{"compound": "Co(OH)2", "space_group": "P-3m1", "method": "r2SCAN+rVV10", "theoretical direct gap E_g^dir [eV]": 1.59}